First-principles data

* orthorhombic ordered CuSn0.5Si0.5P2 (Ama2): PET-OMAD-S (machine-learned potential) heat of formation -0.07 eV per atom
* rhombohedral CdPbSSe (R3m): LDA heat of formation -0.44 eV per atom
* cubic Ba2CoPO6 (Fm-3m): r2SCAN heat of formation -2.21 eV per atom
* Sc2Te2Se (Immm): PBEsol heat of formation -1.35 eV per atom
* orthorhombic Ru4Co2PtNi (Amm2): PET-OMat-S (machine-learned potential) heat of formation 0.12 eV per atom
* tetragonal MgRuCo2C (P4/mmm): PBEsol heat of formation -0.04 eV per atom
* SbSeBr (P63mc): MS1 (remark: doubtful: it includes the strain energy of another functional's geometry) heat of formation -0.41 eV per atom
* tetragonal VPO5 (P4/nmm), started as P4/n: HSE06 (remark: doubtful: it relaxed to a cell whose proportions differ from the given one's by over 8%) heat of formation -2.37 eV per atom; vs measured: VPO5 (phase not stated): formation enthalpy -1658.5 kJ/mol (298 K)